Simulation summary

We ran HSE06 hybrid DFT on InRu2W (No. 123) and found that its ΔE_f is -0.05 eV per atom. We ran RPA@r2SCAN on Ca2BeO3 (No. 44) and found that its ΔE_f is -2.83 eV per atom. We ran PET-MAD-S 1.6 (machine-learned potential) on InB3P2Sb2 (No. 115) and found that its ΔE_f is 0.14 eV per atom. We ran r2SCAN meta-GGA on GaInPd2 (No. 225) and found that its ΔE_f is -0.53 eV per atom. When Ga2Sr3O6 (No. 139) is calculated with r2SCAN meta-GGA, the ΔE_f is -2.68 eV per atom. We ran PET-MAD-S 1.6 (machine-learned potential) on Ga7P2Bi3Sb2 (No. 160) and found that its ΔE_f is -0.14 eV per atom. When Ga2Ru4Sc3Hf3 (No. 139) is calculated with HSE06 hybrid DFT, the ΔE_f is -0.85 eV per atom. We ran PET-MAD-S 1.6 (machine-learned potential) on Sn2Ge2STe2Se (No. 6) (remark: doubtful: it includes the strain energy of another functional's geometry) and found that its ΔE_f is -0.21 eV per atom. We ran DFT-LDA on MgSb2F8 (C2/m) (remark: doubtful: it relaxed to a cell whose proportions differ from the given one's by over 8%) and found that its ΔE_f is -2.70 eV per atom. We ran HSE06 hybrid DFT on Pt2Ag3 (Immm) and found that its ΔE_f is 0.01 eV per atom. We ran MS2 on ScAlTa2O8 (Imm2) (remark: doubtful: it includes the strain energy of another functional's geometry) and found that its ΔE_f is -3.04 eV per atom. We ran HSE06 hybrid DFT on Pd8NiPt (Cmmm) (remark: doubtful) and found that its ΔE_f is -0.12 eV per atom. When Ga4InN3Sb2 (No. 160) is calculated with HSE06 hybrid DFT, the ΔE_f is 0.03 eV per atom. We ran SCAN on copper selenophosphate (Cu3PSe4) (No. 215) (remark: doubtful: it includes the strain energy of another functional's geometry) and found that its ΔE_f is -0.14 eV per atom. We ran HSE06 hybrid DFT on In2AgSc3 (No. 123) and found that its ΔE_f is -0.45 eV per atom. We ran DFT (PBEsol) on Al2In3Ta3 (No. 189) and found that its ΔE_f is 0.11 eV per atom. When TiRhAl2 (P4mm) is calculated with AM05, the ΔE_f is -0.60 eV per atom. We ran SCAN on Ti2ZrHfN4 (No. 25) (remark: doubtful: it includes the strain energy of another functional's geometry) and found that its ΔE_f is -1.81 eV per atom. We ran MACE-MPA-0 (machine-learned potential) on Al2Co2Ge (No. 164) and found that its ΔE_f is -0.41 eV per atom. When V2Ta3CN4 (No. 156) is calculated with DFT (PBEsol), the ΔE_f is -1.09 eV per atom. We ran DFT (PBEsol) on Ag2HgPbS2Se2 (Fmm2) and found that its ΔE_f is -0.12 eV per atom. When Al2InBSb4 (No. 160) is calculated with MACE-MPA-0 (machine-learned potential), the ΔE_f is 0.13 eV per atom. When famatinite-type GaIn3As4 (No. 121) is calculated with PET-OMAD-S (machine-learned potential), the ΔE_f is -0.22 eV per atom. When W4SiC2P (No. 187) is calculated with SCAN (remark: doubtful: it includes the strain energy of another functional's geometry), the ΔE_f is 0.21 eV per atom.